According to PBEsol, a substitutional In impurity at the Al site in w-aluminium nitride (charge-neutral) has a d(In–N) for the 3 closest N atoms of 2.08 angstrom, an In–N stretching force constant for the 3 nearest N neighbors of 10.6 eV/Å², an interatomic distance r(In–N) to the 4th closest N atom of 2.11 angstrom and a bond-stretching force constant k between In and its 4th closest N atom of 8.8 eV/Å².

At the PBEsol level, w-indium(III) nitride shows a d(In–N) for the 4 closest N atoms of 2.16 angstrom.